Within r2SCAN+rVV10, lone Cr atom on a substrate-free pristine 1T-PtS2 single layer (remark: not checked against measurements; assumes that the spin changes freely) is found to have a through-plane migration barrier across the sheet from the deepest site of 2.41 eV. one W atom on free-standing pristine monolayer 1H-WS2 was studied in HSE06+rVV10 on r2SCAN+rVV10 geometries (remark: not checked against measurements; assumes that the spin changes freely; a lower state that displaces an atom of the sheet isn't counted), where its through-plane migration barrier across the sheet from the deepest site equals 2.52 eV. Within RPBE on r2SCAN+rVV10 geometries, Fe/GaSe monolayer with one upper-face Se monovacancy (one Fe atom, no substrate) (remark: not checked against measurements; leaving the opening costs more) is found to have a through-plane migration barrier across the sheet from the deepest site of 2.45 eV. one Ni atom on an ideal, vacancy-free InSe ML membrane (freestanding) was studied in r2SCAN+rVV10 (remark: not checked against measurements), where its through-plane migration barrier across the sheet from the deepest site equals 1.42 eV. Within HSE06+rVV10 on r2SCAN+rVV10 geometries, one Mo atom on free-standing monolayer 1H-MoS2 with Re in place of one Mo (remark: not checked against measurements; assumes that the spin changes freely; a lower state that displaces an atom of the sheet isn't counted) is found to have a through-plane migration barrier across the sheet from the deepest site of 2.05 eV. single Ta atom on freestanding h-BN monolayer with a 21.8° tilt grain boundary of pentagon-heptagon (5-7) pairs containing N-N bonds was studied in rev-vdW-DF2 on r2SCAN+rVV10 geometries (remark: not checked against measurements), where its through-plane migration barrier across the sheet from the deepest site equals 4.85 eV. one Rh atom on free-standing monolayer GaS with one S vacancy in the upper face was studied in RPBE on r2SCAN+rVV10 geometries (remark: not checked against measurements; leaving the opening costs more), where its through-plane migration barrier across the sheet from the deepest site equals 3.72 eV. Within rev-vdW-DF2 on r2SCAN+rVV10 geometries, one Ti atom on an ideal, vacancy-free GaS ML membrane (freestanding) (remark: not checked against measurements; the highest hop lies on one face, not in the crossing; a lower state that displaces an atom of the sheet isn't counted) is found to have a through-plane migration barrier across the sheet from the deepest site of 1.12 eV. Within rev-vdW-DF2 on r2SCAN+rVV10 geometries, lone Rh atom on a substrate-free pristine 1T-PtS2 single layer (remark: not checked against measurements; may not be converged) is found to have a through-plane migration barrier across the sheet from the deepest site of 2.30 eV. Within HSE06+rVV10 on r2SCAN+rVV10 geometries, single Mo atom on free-standing ML 1T-ZrS2 with a top-bottom S vacancy pair at the shortest possible separation (remark: not checked against measurements; may not be converged; the empty opening is metastable; assumes that the spin changes freely) is found to have a through-plane migration barrier across the sheet from the deepest site of 1.48 eV. Within HSE06+rVV10 on r2SCAN+rVV10 geometries, Ir/GaSe monolayer with one upper-face Se monovacancy (one Ir atom, no substrate) (remark: not checked against measurements; assumes that the spin changes freely; leaving the opening costs more) is found to have a through-plane migration barrier across the sheet from the deepest site of 5.98 eV. Within r2SCAN+rVV10, Cd adatom on free-standing graphene with a divacancy (remark: not checked against measurements) is found to have a through-plane migration barrier across the sheet from the deepest site of 2.04 eV. Within rev-vdW-DF2 on r2SCAN+rVV10 geometries, Ni/GaS monolayer with one upper-face S monovacancy (one Ni atom, no substrate) (remark: not checked against measurements) is found to have a through-plane migration barrier across the sheet from the deepest site of 2.65 eV. Within RPBE on r2SCAN+rVV10 geometries, an isolated Sc atom on unsupported graphene with a tetravacancy centred on one C site, its three neighbours also missing (remark: not checked against measurements; leaving the opening costs more) is found to have a through-plane migration barrier across the sheet from the deepest site of 0.81 eV. Within RPBE on r2SCAN+rVV10 geometries, Cr/InSe monolayer with one upper-face Se monovacancy (one Cr atom, no substrate) (remark: not checked against measurements) is found to have a through-plane migration barrier across the sheet from the deepest site of 1.57 eV. lone Hf atom on a substrate-free pristine 1T-TiS2 single layer was studied in HSE06+rVV10 on r2SCAN+rVV10 geometries (remark: not checked against measurements; a lower state that displaces an atom of the sheet isn't counted), where its through-plane migration barrier across the sheet from the deepest site equals 1.59 eV. one Ta atom on free-standing monolayer GaSe with one Se vacancy in the upper face was studied in r2SCAN+rVV10 (remark: not checked against measurements; the atom pulls one of the sheet's from its place; leaving the opening costs more), where its through-plane migration barrier across the sheet from the deepest site equals 2.31 eV. Within RPBE on r2SCAN+rVV10 geometries, one Bi atom on a free-standing 1H-WSe2 sheet with an isolated W vacancy (remark: not checked against measurements; assumes that the spin changes freely; leaving the opening costs more) is found to have a through-plane migration barrier across the sheet from the deepest site of 2.22 eV. single Ti atom on freestanding h-BN monolayer with a 21.8° tilt grain boundary of pentagon-heptagon (5-7) pairs containing N-N bonds was studied in HSE06+rVV10 on r2SCAN+rVV10 geometries (remark: not checked against measurements; a lower path may be missing; the highest hop lies on one face, not in the crossing), where its through-plane migration barrier across the sheet from the deepest site equals 2.81 eV. Within HSE06+rVV10 on r2SCAN+rVV10 geometries, one Mo atom on defect-free freestanding single-layer 1H-MoSe2 (remark: not checked against measurements; assumes that the spin changes freely; a lower state that displaces an atom of the sheet isn't counted) is found to have a through-plane migration barrier across the sheet from the deepest site of 1.95 eV. one Sb atom on a free-standing 1H-WS2 sheet with an isolated W vacancy was studied in RPBE on r2SCAN+rVV10 geometries (remark: not checked against measurements; assumes that the spin changes freely; leaving the opening costs more), where its through-plane migration barrier across the sheet from the deepest site equals 2.27 eV. one Hf atom on free-standing pristine monolayer 1H-MoSe2 was studied in rev-vdW-DF2 on r2SCAN+rVV10 geometries (remark: not checked against measurements; the top is a crossing of two electronic states; a lower path may be missing; the highest hop lies on one face, not in the crossing; assumes that the spin changes freely; a lower state that displaces an atom of the sheet isn't counted), where its through-plane migration barrier across the sheet from the deepest site equals 1.47 eV. Within HSE06+rVV10 on r2SCAN+rVV10 geometries, one Ru atom on a free-standing 1H-MoS2 sheet with an isolated Mo vacancy (remark: not checked against measurements; leaving the opening costs more) is found to have a through-plane migration barrier across the sheet from the deepest site of 5.95 eV. Within HSE06+rVV10 on r2SCAN+rVV10 geometries, one Au atom on free-standing monolayer 1H-MoS2 with a vacancy of one Mo and three of its S neighbours (cut from the upper face) (remark: not checked against measurements; leaving the opening costs more) is found to have a through-plane migration barrier across the sheet from the deepest site of 0.66 eV.